## BiMnCs (#129)
r2SCAN+rVV10 results
mh* along the heaviest direction: 38.51 mₑ
energy separation between the highest and second-highest valence bands at the VBM k-point: 0.00 eV
closest approach in energy of the next band to the lowest conduction band in the vicinity of the CBM: 0.00 eV
closest approach in energy of the top valence band to the next lower band around the VBM: 0.00 eV

## Pb4Sr3Te7 (#146)
r2SCAN+rVV10 results
mh* along the heaviest direction: 0.68 mₑ
energy separation between the highest and second-highest valence bands at the VBM k-point: 0.30 eV
closest approach in energy of the next band to the lowest conduction band in the vicinity of the CBM: 0.12 eV
closest approach in energy of the top valence band to the next lower band around the VBM: 0.07 eV
electron Fermi surface complexity factor: 5.3